HSE06 hybrid DFT gives Y on La's site next to a vacancy of O in hexagonal La2O3 (P-3m1) (charge +1, spin 1/2, on the O site with 6 La at a mean 2.73 Å, about Cs symmetry, nucleus: La with 6 O at 2.30 to 2.72 Å, with the most spin, mean of 2 alike) (remark: the isotropic part lacks core polarization) a smallest-magnitude principal value of the HFC tensor A(¹³⁹La) of 106 MHz, a principal ¹³⁹La hyperfine coupling of second-largest magnitude of 106 MHz and a largest-magnitude principal value of the ¹³⁹La hyperfine tensor of 173 MHz.
HSE06 hybrid DFT predicts that the La-La pair (LaZr–LaZr) in zircon-type ZrSiO4 (charge -1, spin 1/2, about Cs symmetry, nucleus: La with 8 O at 2.29 to 2.53 Å, part of the defect, 2.41 Å from the atom with the most spin) (remark: the isotropic part lacks core polarization) has a smallest-magnitude principal value of the HFC tensor A(¹³⁹La) of 60.4 MHz, a principal ¹³⁹La hyperfine coupling of second-largest magnitude of -93.1 MHz and a largest-magnitude principal value of the ¹³⁹La hyperfine tensor of -100 MHz.